{"compound": "monoclinic ZrO2", "space_group": "P21/c", "system": "C on O's site, charge +2, spin 1, on the O site with 3 Zr at a mean 2.09 Å, about C1 symmetry, nucleus: Zr with 6 O at 2.09 to 2.26 Å and 1 C at 2.37 Å, 2.37 Å from the atom with the most spin", "method": "HSE", "remark": "this charge is never the stable one; the ground state is unsure; the isotropic part lacks core polarization", "b(⁹¹Zr) (axial hf coupling, A∥ = a + 2b) [MHz]": -6.44}